First-principles data

When intermetallic SrMgScPt2 in #119 is calculated with BLYP, the calculated band-gap energy is 0.00 eV.